Computed values

Stillinger-Weber (force field) predicts that ZnCd₃S₃Se in P1, no. 1 (P1-type order, 42% pairs of dissimilar atoms) has an energy relative to the Cm ordering of -3.514 meV per atom.